Ni$_{4}$Ta$_{2}$O$_{9}$ (nickel tantalum oxide) [P-3c1]
functional: r2SCAN+U
free path beyond which half of the heat is carried at 600 K by the Boltzmann equation in r2SCAN+U: 35.2 nm
share of the heat-carrying phonons' scattering that is by four-phonon collisions at 600 K by the Boltzmann equation in r2SCAN+U: 8.0 %

Mg$_{3}$NiO$_{4}$ (magnesium nickel oxide) [Pm-3m]
functional: r2SCAN+U
free path beyond which half of the heat is carried at 600 K by the Boltzmann equation in r2SCAN+U: 78.0 nm
share of the heat-carrying phonons' scattering that is by four-phonon collisions at 600 K by the Boltzmann equation in r2SCAN+U: 12.3 %

BaCr2(P2O7)2 [P-1]
functional: r2SCAN+U
free path beyond which half of the heat is carried at 600 K by the Boltzmann equation in r2SCAN+U: 7.4 nm
share of the heat-carrying phonons' scattering that is by four-phonon collisions at 600 K by the Boltzmann equation in r2SCAN+U: 13.9 %

orthorhombic perovskite LaCrO₃
functional: r2SCAN+U
free path beyond which half of the heat is carried at 600 K by the Boltzmann equation in r2SCAN+U: 21.3 nm
share of the heat-carrying phonons' scattering that is by four-phonon collisions at 600 K by the Boltzmann equation in r2SCAN+U: 12.9 %

CaLaCrTiO6 [Pc]
functional: r2SCAN+U
free path beyond which half of the heat is carried at 600 K by the Boltzmann equation in r2SCAN+U: 28.1 nm
share of the heat-carrying phonons' scattering that is by four-phonon collisions at 600 K by the Boltzmann equation in r2SCAN+U: 13.3 %